Q: What does DFT (PBEsol) give for CoNi3Ge2 (#156)?
A: The energy of formation is -0.30 eV/atom.

Q: What does r2SCAN meta-GGA give for CaTiPb2O6 (P4mm) (on the lattice of BaTiPb2O6)?
A: The mean distance to the nearest neighbour is 2.089 Å and the mean distance from the Ca site to its 12 nearest neighbours is 2.932 Å.

Q: What does r2SCAN meta-GGA give for RuPtP (F-43m) (+1% biaxial strain in the (110) plane)?
A: The density of states within about 0.2 eV of the Fermi level is 0.335 states/eV per atom, the mean Fermi velocity is 8.682 10⁵ m/s, the energy relative to the unstrained cell is 2.989 meV/atom and the mean in-plane stress, positive in tension is 3.387 GPa.

Q: What does MS0 give for HfNi6Ge6 (#191) (remark: doubtful: it includes the strain energy of another functional's geometry)?
A: The energy of formation is -0.39 eV/atom.

Q: What does HISS+SOC give for L12 VIr3 (under 2 GPa)?
A: The bulk modulus is 392 GPa.

Task: estimate the PET-OMat-S (machine-learned potential) result for Ti3TaCoAl5 (#99).
Answer: lowest optical phonon at the zone centre (negative if imaginary) 65.99 cm⁻¹

Q: What does EAM (force field) give for Co5Pd (#164)?
A: The elastic constant C44 is 53.74 GPa, the Poisson's ratio (Hill average) is 0.351, the longitudinal speed of sound in a polycrystal is 5.250 km/s, the transverse speed of sound in a polycrystal is 2.514 km/s and the elastic Debye temperature is 368.4 K.

Q: What does DFT-LDA give for copper peroxide (CuO2) (#141)?
A: The energy of formation is -0.23 eV/atom.

Task: estimate the r2SCAN-L result for LaGe3 (#194) (remark: doubtful).
Answer: density of states within about 0.2 eV of the Fermi level 0.358 states/eV per atom

Task: estimate the r2SCAN meta-GGA result for SrPtGa2Sn (#107) (under 10 GPa).
Answer: volume 20.3 Å³/atom

Task: estimate the PET-OMat-S (machine-learned potential) result for Ti4HfSiN2 (#187).
Answer: energy of formation -1.10 eV/atom

Q: What does N12 give for BaSrPb (P4/nmm)?
A: The lowest optical phonon at the zone centre (negative if imaginary) is 40.23 cm⁻¹.